First-principles data

| Formula | Space group | Case | Theory | Average volume per atom [Å³/atom] |
|---|---|---|---|---|
| Ga8P3As4Sb | Pm | - | r²SCAN | 22.5 |
| Mg3Nb2O8 | C2/m | -4.5% uniaxial strain along [001] | MACE-MPA-0 (machine-learned potential) | 12.1 |
| wurtzite magnesium selenide | P6_3mc, No. 186 | +2% biaxial strain in the (0001) plane | PBEsol | 26.6 |
| CsKSb2SSe3 | P1 | -0.75% biaxial strain in the (001) plane | r²SCAN | 36.5 |